Task: estimate the DFT-PBE result for CrSO₃ [Pnma].
Answer: net moment 0.0 μB per atom